We ran DFT (PBEsol) on monoclinic KGdSeS (P2/m, No. 10) and found that its average of the 6 shortest interatomic distances from the K site is 3.230 Å.